Ba3SrH4N4 (Imm2, #44) / r²SCAN / mean interatomic distance between barium and its 10 nearest neighbouring atoms 2.883 Å